r2SCAN gives hexagonal yttrium oxide sulfide a mean phonon frequency (Y) of 187 cm-1, a mean phonon frequency (O) of 411 cm-1 and a mean phonon frequency (S) of 242 cm-1.